{"formula": "MgPb7Se8", "sg": "C2/m", "xc": "TASK", "calculated energy band gap [eV]": 1.57}
{"formula": "barium manganese iron phosphide BaMnFeP2", "sg": "I-4m2", "xc": "PBEsol", "ΔEf [eV/atom]": -0.87}